compound	theory	shortest C-Ru distance (adsorbate C, surface Ru) [Å]	shortest Si-Ru distance (adsorbate Si, surface Ru) [Å]	internal C-Si bond length of the adsorbate [Å]
SiC on the (0001) surface of ruthenium	rev-vdW-DF2	1.96	2.44	1.91